{"formula": "tungsten silicide (WSi₂)", "sg": "I4/mmm, no. 139", "case": "randomly distributed O interstitials, 12.2 defects per 100 lattice sites", "xc": "r2SCAN on PBEsol geometries", "Fermi-level DOS per atom [states/(eV atom)]": 0.14}